rhombohedral ZnGeO$_3$ (0001) on a tetragonal ZrO$_2$ (001) substrate by r²SCAN+rVV10 with HSE06 band edges → valence offset (film less substrate) 1.13 eV, conduction offset (film less substrate) -0.10 eV
tetragonal SnO (001) on a cubic LaAlO$_3$ (100) substrate by r²SCAN+rVV10 with HSE06 band edges → valence offset (film less substrate) 3.21 eV, conduction offset (film less substrate) -1.41 eV